Calculated properties

r2SCAN+rVV10 predicts that a Mo atom (in C8H18MoN2; bonded to 2 N, and to O of the surface) of the adsorbed product of the step O-Mo(NtBu)2(NMe2)* + H → O-Mo(NtBu)2* + HNMe2 (earlier: Mo(NtBu)2(NMe2)2 binds at O-H and loses NMe2 as HNMe2) on α-cristobalite SiO2(101) with 4.9 single silanols per nm² (coverage 0.61 per nm²) (remark: the product may have lower forms) has a shortest bond length Mo-N of 1.73 Å, a longest bond length Mo-N of 1.78 Å, a bond length Mo-O (to the surface) of 1.95 Å and a height above the adsorbate-free surface's top heavy atom of 1.3 Å.